Simulation summary

* Ag3SF2 (Immm, No. 71): r2SCAN a 3.436 Å, lattice constant b 5.049 Å, c lattice constant 11.01 Å, ρ_calc 6.846 g/cm³, average nearest-neighbor distance ⟨dNN⟩ 2.382 Å, minimum interatomic distance 2.316 Å
* Y2V2O7 (C2/m, No. 12), point defect N_O (site 3 of 3), 1 out of 21: r2SCAN+D3(BJ)-ATM calculated width of the largest electronic gap close to EF 1.940 eV, calculated gap between the highest occupied and lowest unoccupied levels 0.415 eV
* Cs2ZnCl3F2 (Amm2, No. 38): WC (remark: doubtful: it includes the strain energy of another functional's geometry) heat of formation -1.76 eV atom⁻¹
* MnAl3(100) surface (P42/mnm, No. 136), 6.2 Å thick: HSE06 magnetic moment per atom 0.79 μB per atom
* Ge6TeSeS4 (Cm, No. 8): rev-vdW-DF2 CBM effective mass 0.25 m_e
* Bi5S8 (F-43m, No. 216), point defect Bi_i^{0}, 26-atom supercell, Bi-rich conditions: HSE06 (remark: doubtful: it includes the strain energy of another functional's geometry) ΔEf -1.89 eV
* Cu2BiO4 (C2/c, No. 15), point defect Si_Bi, 1 out of 4: HISS total spin magnetic moment of the cell 5 μB, max. atomic spin moment ms 0.754 μB
* Ba2PdCuP2(11-20) surface (P-6m2, No. 187), 8.3 Å thick: LDA (remark: doubtful: it includes the strain energy of another functional's geometry) surface energy γ 0.94 J m⁻²
* MoNi2Si2 (P4/mbm, No. 127), point defect Vac_Si^{0}, 30 atoms/cell: r2SCAN+rVV10 density of electronic states g(E) within roughly 0.4 eV on either side of the Fermi level 0.526 states/eV per atom
* RbHgBr3 (C2/m), (001) surface, 5.1 Å film: LDA (remark: doubtful: it includes the strain energy of another functional's geometry) surface energy γ 0.11 J m⁻²
* MgIn2 (C2/c), (001) surface, 13.7 Å film: r2SCAN surface energy γ 0.61 J m⁻²
* TaNi2P2, (11-20) film, about 15 Å thick (on the ordered crystal's own axes), with Ru for the outermost Ni: PBEsol calculated band-gap energy 0.00 eV
* RbTiSe2, thin film exposing the (001) face, approximately 8 Å thick, indexed in the ordered unit cell, with Te on the outermost Se sites: HSE06 magnetic moment per atom 0.25 μB per atom
* InGa3P3Sb (P3m1): HSE06 (remark: doubtful: the gap is so narrow that the bands may be inverted) CBM effective mass 0.18 m_e
* VHf3NbC5(010) surface (Imm2, No. 44), 9.0 Å thick: HSE06 density of electronic states g(E) within roughly 0.2 eV on either side of the Fermi level 0.141 states/eV per atom
* Al2AsSb (C2/m, No. 12), point defect Si_Sb, 1 out of 18: optPBE-vdW (remark: doubtful: it includes the strain energy of another functional's geometry) energy of substitution 0.63 eV
* NbW3Se7Te (P3m1), neutral W vacancy (site 2 of 3), 48-atom cell: optB86b-vdW density of electronic states g(E) within roughly 0.4 eV on either side of the Fermi level 0.339 states/eV per atom
* H3OBr (R3m, No. 160), nanosheet, 1-layer slab: HSEsol (remark: doubtful) VBM depth below vacuum 8.58 eV
* Mg2Ti4CN (P-3m1, No. 164), point defect P_C, 1 out of 4: HSE06 density of electronic states g(E) within roughly 0.4 eV on either side of the Fermi level 0.435 states/eV per atom
* RbVP2S7 (C2, No. 5), point defect Sb_S (site 2 of 4), 1 out of 28: r2SCAN total spin magnetic moment of the cell 7 μB, max. atomic spin moment ms 1.812 μB
* LaCu2P2, thin film exposing the (10-11) face, approximately 12 Å thick, indexed in the ordered unit cell, with Hf on the outermost La sites: HSE06 calculated band-gap energy 0.00 eV
* Ti2NbCN2(110) surface (I4mm, No. 107), 6.4 Å thick: PBEsol (remark: doubtful) density of electronic states g(E) within roughly 0.2 eV on either side of the Fermi level 0.420 states/eV per atom
* Pd2CoNiSn8 (I4/mmm, No. 139): r2SCAN density of electronic states g(E) within roughly 0.4 eV on either side of the Fermi level 0.396 states/eV per atom
* Ti3RhZn2 (P4mm, No. 99), point defect C_i^{0}, 24-atom supercell, referenced to the pure elements: PBEsol ΔEf -0.12 eV